## InGaZnO4 (amorphous, low density, 5.24 g/cm³), Zn atom (bonded to 4 O; 3.61 Å from the defect) at interstitial H (charge +1; as a hydroxyl; nearest metals Zn at 2.4 Å, In at 2.6 Å, In at 2.9 Å, In at 3.1 Å and Ga at 3.2 Å)
LAK on r²SCAN geometries results
remark: such values missed their lab check; a learned potential made the glass
quadrupole coupling C_Q of ⁶⁷Zn: -12.2 MHz